Co3 Mn1 Nb2 (P63/mmc, no. 194) by DFT-r2SCAN => density 8.75 g/cm³, energy above competing phases 119 meV/atom, cohesive energy 5.12 eV/atom, states at Fermi level 1.21 per eV per atom